Rb$_4$KH$_5$ (rubidium potassium hydride) [#166], under biaxial strain of -3% in the (0001) plane | DFT (PBEsol) | strain-induced change in total energy 3.914 meV atom⁻¹ | mean in-plane normal stress in the tension-positive convention -0.863 GPa
Sc$_2$InAlN$_4$ (scandium indium aluminum nitride) [#99], under biaxial strain of +0.75% in the (001) plane | DFT (PBEsol) | strain-induced change in total energy 1.297 meV atom⁻¹ | mean in-plane normal stress in the tension-positive convention 2.687 GPa
Li$_2$AlIrO$_4$ (lithium aluminum iridium oxide) [#10], under biaxial strain of +2% in the (100) plane | r2SCAN+SOC | strain-induced change in total energy 9.221 meV atom⁻¹ | mean in-plane normal stress in the tension-positive convention 8.046 GPa
AuAlS2 [C2/c], +1.5% biaxial strain in the (001) plane, other dimensions held | DFT (PBEsol) | strain-induced change in total energy 5.906 meV atom⁻¹ | mean in-plane normal stress in the tension-positive convention 3.272 GPa